Simulation summary

## TaW$_{3}$ in Immm, (010) surface plane
r2SCAN results
surface energy: 3.37 J/m2

## Mg$_{2}$ZnP$_{2}$ in P3m1, (11-20) surface plane
r²SCAN+rVV10 results
surface energy: 1.02 J/m2

## Sc$_{4}$AgAl$_{3}$ in Pmmm, (001) surface plane
r2SCAN results
surface energy: 1.21 J/m2

## Y$_{3}$ZnIn$_{2}$ in P-3m1, (12-34) surface plane
r2SCAN results
surface energy: 1.11 J/m2

## spinel Ni$_{2}$GeO$_{4}$, (311) surface plane
r2SCAN results
surface energy: 1.78 J/m2

## Ag$_{2}$HgSnSe$_{2}$S$_{2}$ in Pc, (230) surface plane
r²SCAN+rVV10 results
surface energy: 0.36 J/m2

## WRu$_{5}$Si$_{4}$ in P4/mmm, (001) surface plane
r2SCAN results
surface energy: 2.18 J/m2

## LaMg$_{2}$Ni$_{9}$ in R-3m, (10-11) surface plane
r2SCAN results
surface energy: 1.76 J/m2

## GdCoAl$_{4}$ in Cmcm, (150) surface plane
r2SCAN results
surface energy: 1.57 J/m2

## TaAsTe in Immm, (011) surface plane
r²SCAN+rVV10 results
surface energy: 0.42 J/m2

## C15 ThRu$_{2}$, (210) surface plane
r2SCAN results
remark: perhaps lowered by a distortion
surface energy: 1.79 J/m2

## Ti2Co3Sn2 in R3m, (0001) surface
r2SCAN results
surface energy: 1.67 J/m2

## YFe$_{2}$Al in R-3m, (01-12) surface plane
r2SCAN results
surface energy: 1.59 J/m2

## MgRh$_{2}$Sn in Fm-3m, (221) surface plane
r2SCAN results
surface energy: 1.60 J/m2

## CoGa$_{4}$Al in I4/mcm, (110) surface plane, no spin
PBEsol results
surface energy: 1.03 J/m2

## Pt$_{3}$In$_{2}$ in P6$_{3}$/mmc, (10-12) surface plane
r2SCAN results
surface energy: 1.30 J/m2